Calculated properties

We ran HSE on the zinc thorium nitride ZnThN$_2$ (space group P6$_3$/mmc) and found that its computed E$_g$ is 2.73 eV.
We ran HSE on the molybdenum osmium boride MoOsB$_4$ (space group P$\bar{6}$m2) and found that its computed E$_g$ is 0.00 eV.
When GaInSe$_2$Si (space group P3m1) is calculated with r²SCAN+rVV10, the computed E$_g$ is 0.97 eV.
When Ti3TcZn (space group I4mm) is calculated with r²SCAN, the computed E$_g$ is 0.00 eV.
We ran HSE on the beryllium indium sulfide BeIn$_2$S$_4$ (space group Fd$\bar{3}$m) and found that its computed E$_g$ is 2.25 eV.
When the lithium lead selenide Li$_2$PbSe$_3$ (space group Cmc2$_1$) is calculated with HSE, the computed E$_g$ is 1.58 eV.
When ZnBe4Te5 (space group I-4m2) is calculated with G0W0 with spin-orbit coupling, the computed E$_g$ is 2.81 eV.
We ran r²SCAN on intermetallic Mg$_4$RhCu (space group P4/mcc) and found that its computed E$_g$ is 0.00 eV.
We ran HSE on the strontium iridium oxide Sr$_2$Ir$_3$O$_8$ (space group C2/m) and found that its computed E$_g$ is 1.43 eV.
When Er$_4$O$_{24}$RbTa$_2$TlW$_4$ (space group C2) is calculated with PBE0 (remark: 4f levels left out), the computed E$_g$ is 5.20 eV.
When zinc-blende InSb (space group F-43m) is calculated with HSE (remark: without spin-orbit coupling), the computed E$_g$ is 0.29 eV. Experiment gives it a band gap of 0.17 eV (ZnS type, 298 K).
We ran r²SCAN on the scandium zirconium beryllium boride ScZr$_5$Be$_2$B$_{10}$ (space group C2/m) and found that its computed E$_g$ is 0.00 eV.